DFT results

compound	case	functional	calculated thin-slab band gap including surface states before the reaction [eV]	position of the slab's highest filled level on the vacuum scale prior to the reaction step [eV]	energy of the slab's lowest unoccupied state relative to the vacuum level before reaction [eV]	calculated band gap of the thin slab after the reaction step (surface states included, any gas-phase product removed) [eV]	post-reaction HOMO level of the slab relative to E_vac (any gaseous by-product removed) [eV]	lowest unoccupied eigenvalue of the final-state slab (E_vac = 0, any gas-phase product removed) [eV]
OH-terminated α-cristobalite SiO₂(101) with 4.9 OH nm⁻² as single silanols	reaction Ta-O-H* + InMe3 → Ta-O-InMe2* + CH4 (next cycle's ligand exchange; following O-H* + TaCl5 → O-TaCl4* + HCl and then O-TaCl4* + H2O → O-TaCl3(OH)* + HCl and then O-TaCl3(OH)* + H2O → O-TaCl2(OH)2* + HCl and then O-TaCl2(OH)2* + H2O → O-TaCl(OH)3* + HCl and then O-TaCl(OH)3* + H2O → O-Ta(OH)4* + HCl; the grafted Ta is bonded to one O and one OH of the surface), lateral cell size 1.63 nm²	HSE06-D3(BJ)//r2SCAN+rVV10	6.96	-8.42	-1.46	5.76	-7.06	-1.29